At the r²SCAN level, SnGeSiC7 (space group Cm) shows a mean electron effective mass of 0.64 m_e.

According to vdW-DF2, a sheet of Pt3NiO8 (space group R-3m) (1 layer) has a mean electron effective mass of 3.76 m_e.

According to LDA, Li2Y2I5Br3 (space group Cm) (remark: doubtful) has a mean electron effective mass of 0.98 m_e.

According to GGA-PBEsol, Al5Ga3N4P4 (space group P1) (remark: doubtful: it relaxed to a cell whose proportions differ from the given one's by over 8%) has a mean electron effective mass of 0.45 m_e.

At the r²SCAN level, LuTaO4 (space group C2/m) shows a mean electron effective mass of 1.05 m_e.

According to LDA, Tl2InN3O6 (space group C2) has a mean electron effective mass of 1.02 m_e.

At the AM05 level, Mg6SeS5 (space group Pm) shows a mean electron effective mass of 0.25 m_e.

According to r²SCAN, Ca5Bi2O2 (space group P4/mmm) has a mean electron effective mass of 0.22 m_e.

At the rVV10 level, a two-dimensional crystal of TeO3 (space group C2/m) (2L) shows a mean electron effective mass of 0.45 m_e.

According to LDA, SnSi6Ge5 (space group P1) (remark: doubtful: the gap is so narrow that the bands may be inverted) has a mean electron effective mass of 0.10 m_e.

According to GGA-PBEsol, Al4CS4 (space group Cmc2_1) has a mean electron effective mass of 0.32 m_e.

According to r²SCAN+rVV10, NiS6F2 (space group C2/m) (remark: not the ground state) has a mean electron effective mass of 1.10 m_e.

At the SCAN+rVV10 level, SnPbGe10S2Se10 (space group Cm) (remark: doubtful: the gap is so narrow that the bands may be inverted) shows a mean electron effective mass of 0.19 m_e.

According to GGA-PBEsol, Hf3TiNi4Si4 (space group P-43m) has a mean electron effective mass of 0.65 m_e.

According to LDA, AgZnAsO4 (space group I-4) has a mean electron effective mass of 0.33 m_e.

At the WC level, Al5PSb2As2 (space group Cm) shows a mean electron effective mass of 0.34 m_e.